Simulation summary

Compound  Symmetry  System  Functional  Remark  Result
monoclinic HfO2  P21/c  Si on Hf's site next to Sr on Hf's site  HSE  the host may rearrange around Si_Hf–Sr_Hf(+1); a lower state of Si_Hf–Sr_Hf(+1) may be missing; the host may rearrange around Sr_Hf(+2)  binding energy for Fermi level at the host's own trapped hole's level (> 0 is attractive) 0.87 eV
Ruddlesden-Popper MnCa2O4(101) surface  I4_1/acd, no. 142  O-terminated, with CaO and Mn beneath  r2SCAN+U  -  site-projected magnetic moment of the outermost Mn atoms 2.40 μB
Cr0.75Ti0.25Rh3  Pm-3m, no. 221  random-alloy phase  r²SCAN  -  ⟨d_NN(Ti–Rh)⟩ 2.69 Å; ⟨d_NN(Cr–Rh)⟩ 2.68 Å
zinc-blende GaAs  F-43m  interstitial Na  HSE  -  (0/+) defect level below the bottom of the conduction band 0.00 eV
bixbyite In2O3  Ia-3  Ga on In's site next to Hf on In's site  HSE  -  M_tot (q = +1) 0 μB
Sr3MnN4  P1  (001) surface, ending in half a plane of Sr over Sr and Sr  r²SCAN  -  workfunction 2.81 eV
gamma-BiB3O6  -  interstitial oxygen, growth conditions most conducive to defect formation  r2SCAN with HSE06 band edges  further charges may be stable  E_f(q = +1, E_F = E_VBM) 1.96 eV; E_f(q = 0, E_F = E_VBM) 2.94 eV; E_f(q = -1, E_F = E_VBM) 6.12 eV; E_f(q = -2, E_F = E_VBM) 8.78 eV
Pb2NaIO6(100) surface  P2_1/c, no. 14  terminated by a half layer of Na, with O beneath  r²SCAN  -  specific surface energy 0.46 J/m^2
YTlI4  C2/m, no. 12  -  HSE  -  calculated monolayer bandgap E_g 2.69 eV
VF4(20-1) surface  P2_1/c, no. 14  F-terminated, with F, F, V and F beneath  r2SCAN+U+rVV10  -  site-projected magnetic moment of the outermost V atoms 0.72 μB
CdAlAsSe  R3m  neutral Se vacancy, Se-rich  r2SCAN+rVV10  -  unrelaxed formation energy E_f 3.97 eV; change in total magnetic moment 0.0 μB
sodalite-type Mg4P6N12S  -  nitrogen vacancy  r2SCAN with HSE06 band edges  -  FWHM at 300 K of the luminescence from electron capture by a centre of charge +1 0.84 eV
Ge0.136Cd0.864Se  P6_3mc, no. 186  random-alloy phase  HSE  -  calculated band gap in the presence of spin-orbit coupling 1.13 eV
GeS  P6_3mc, no. 186  -  r2SCAN+rVV10  -  calculated monolayer bandgap E_g 2.83 eV; calculated minimum direct band gap of the monolayer 3.06 eV
1T-VSe2  P-3m1  (10-13) surface, ending in Se over Se, V and Se  r2SCAN+rVV10  -  specific surface energy 0.40 J/m^2
Zn4AgLa5(100) surface  P4/mmm, no. 123  terminated by AgZn (out of AgZn4), with 5 La beneath  r²SCAN  -  workfunction 3.50 eV